First-principles data

[r2SCAN meta-GGA] Y₃RhSi₃ [P1̄], point defect Ag_Rh, 1-in-4 replacement: lattice constant a = 4.242 Å, lattice constant b = 5.696 Å, lattice constant c = 12.93 Å, mean distance from the doped site to its 4 nearest neighbours = 2.615 Å, change in volume per atom = 0.862 %
[r2SCAN meta-GGA] MoPd₁₂(001) surface [Im3̄], film thickness 11.0 Å: density of states within about 0.2 eV of the Fermi level = 0.968 states/eV per atom
[EAM (force field)] NiAl₁₂ [Im3̄]: lowest optical phonon at the zone centre (negative if imaginary) = 120.3 cm⁻¹
[WC] RhCoAl₂(110) surface [Fm3̄m], film thickness 12.3 Å: density of states within about 0.2 eV of the Fermi level = 0.454 states/eV per atom